First-principles data

HISS gives oxygen vacancy with incorporated fluorine near the interface between amorphous Al2O3 and the amorphous SiO2 beneath it (2.1 Å into the amorphous Al2O3 from interface 1) (remark: one site in one model; includes a wider rearrangement of the stack; the same calculation in HSE06 missed its lab check) a transition level above valence band of amorphous Al2O3 (+1/-1) of 5.42 eV.